Crystal	Case	Method	Remark	Result
gas-phase dissociative electron attachment e⁻ + i-C3F7I → i-C3F7⁻ + I	parent molecule: heptafluoro-2-iodopropane	PBE0-D3(BJ)//ωB97X-D3(BJ)	not checked against measurements	thermodynamic energy threshold E_thr at 0 K -0.32 eV
amorphous SiO2 with a surface Si-CH3 density of 4.1 nm⁻²	C atom (in C4H8O; bonded to H, O and C, and to C of the surface) of reacted butanal (turned into C5H11O (with CH3 from the slab, on Si)), coverage 0.69 per nm²	HSE06 ΔSCF on r²SCAN+rVV10 geometries	not checked against measurements; one small patch, and a learned potential made the glass; other products may be lower	core-level C 1s binding-energy shift (relative to C bonded to H, O and C in gaseous butanal) -2.69 eV